Calculated properties

r2SCAN run on Mg8Rh2Au (C2/m), 197Au Mössbauer spectrum finished: Au quadrupole splitting = -1.63 mm/s, principal component of the electric field gradient at the gold site = -13.6 ×10²¹ V/m², Au quadrupolar asymmetry parameter ηQ = 0.91
r2SCAN run on tetragonal LiSrMgAu2 (I-4m2, tetragonal), 197Au Mössbauer effect finished: Au quadrupole splitting = -2.57 mm/s, principal component of the electric field gradient at the gold site = -23.4 ×10²¹ V/m², Au quadrupolar asymmetry parameter ηQ = 0.49